## PTaC2, freestanding sheet
PBE results
remark: doubtful
work function Φ: 5.71 eV

## NiCoIrSi6 (100) (I4mm), d_slab = 5.8 Å
PBE results
work function Φ: 4.87 eV